Simulation summary

| Crystal | Case | Method | Remark | net Rh deposition per ALD cycle at 100 °C [atoms/nm²] | net Rh deposition per ALD cycle at 200 °C [atoms/nm²] | net Rh deposition per ALD cycle at 300 °C [atoms/nm²] |
|---|---|---|---|---|---|---|
| thermal (plasma-free) ALD of Rh on Rh(111), Rh(CH₂CHCH₂)₃ + O₃ chemistry | doses: 10 Pa for 2 s then 100 Pa for 10 s, with 5 s purges | a mean-field microkinetic model on RPBE//rev-vdW-DF2 (worse than guessing on published processes) | this model missed its lab check; depends on steps whose barriers are unknown; the model has no sink for the precursor's carbon, so any that stays limits growth; no growth of Rh, with solid RhO2 favoured; that may be false, as this functional puts deposition too far uphill | 0.00 | 0.00 | 0.00 |